First-principles data

crystal	space group	case	method	remark	result
Fe₃La₂Si₆Y	C2/m	-	r2SCAN+SOC	-	calculated band gap 0.00 eV
LaYCu2O2Te2	P4mm	-	DFT-HSE06	-	ΔHf -2.04 eV per atom
Ge₂Si₂VW	P4mm	-	DFT-PBEsol	without LO-TO splitting	maximum zone-center phonon frequency (no LO-TO splitting) 396 cm⁻¹
Se₆SnTaZr	P3m1	-	HSE06+D3(BJ)	-	average volume per atom 22.8 A^3/atom
O₂TeY₂	I4/mmm	5 GPa	DFT-r2SCAN	doubtful	lattice thermal conductivity in the c direction at room temperature 4.932 W/m·K
As₂BaTi	P6₃/mmc	+2.4% (0001) biaxial strain	DFT-r2SCAN	-	average volume per atom 25.4 A^3/atom
Ta₅V	P4/mmm	-	DFT-HSE06	-	average volume per atom 17.3 A^3/atom
ScMnNi4	F-43m	-	DFT-PBEsol	-	bulk elastic modulus 171 GPa
Y2ScNiCu2Al3	Amm2	-	DFT-r2SCAN	-	density of electronic states g(E) within roughly 0.2 eV on either side of the Fermi level 0.721 states/eV per atom
Cl₆MgSn	R3̄	-	DFT-PBEsol	-	average volume per atom 23.4 A^3/atom
AlLaPt₂	R3̄m	-	DFT-r2SCAN	-	D_calc 11.04 g/cm^3; avg. NN distance rNN 2.723 angstrom; unit-cell parameter a 4.319 angstrom; c-axis lattice parameter 15.54 angstrom; mean bond length between the Al site and its 6 nearest neighbours 2.580 angstrom
Ge₇Si₄Sn	P3m1	-	PET-MAD-S 1.6 (machine-learned potential)	without LO-TO splitting	maximum zone-center phonon frequency (no LO-TO splitting) 398 cm⁻¹
SSeSr₅Te₃	Cm	-	DFT-HSE06	-	calculated band gap 2.38 eV
AgCd₃In₄Sr₄	Pm	-	DFT-r2SCAN	-	ΔHf -0.51 eV per atom
Mo₂Se₈Zr	C2/m	-	HSE06+D3(BJ)	-	average volume per atom 23.7 A^3/atom
Ge₅Si₃	Cm	-	DFT (LDA)	-	average volume per atom 20.9 A^3/atom
CCaCuN	P4/nmm	-	MACE-MPA-0 (machine-learned potential)	-	lowest zone-center optical phonon frequency (negative if imaginary) 115.3 cm⁻¹
YPtInAl4	P4/mmm	-	DFT-HSE06	-	calculated band gap 0.00 eV
Ge₃Pt₄SiTi₄	Amm2	-	PET-OMAD-S (machine-learned potential)	-	ΔHf -0.92 eV per atom
Ca₂Cu₃Sb	R3̄m	in the Ca₂Pd₃Sb lattice	DFT-r2SCAN	doubtful	300 K lattice-scattering resistivity in the basal plane 80.96 micro-ohm cm; phonon contribution to the c-axis resistivity at room temperature 43.14 micro-ohm cm; total EPC strength λ 0.872; electron mean free path at room temperature 2.800 nm
AgAl₄Ir₂Ni	Cmmm	-	AM05	-	ΔHf -0.62 eV per atom
Mg₃S₅Se₂Zn₄	R3m	+2.4% shear deformation between [0001] and [112̄0]	DFT-HSE06	-	calculated band gap 2.94 eV
Mg₅Se₂Te₃	I4̄m2	uniaxially strained by -0.8% along [001]	TM	-	average volume per atom 30.0 A^3/atom
NaInTiF6	P312	-	MS-B86bl	-	average volume per atom 18.9 A^3/atom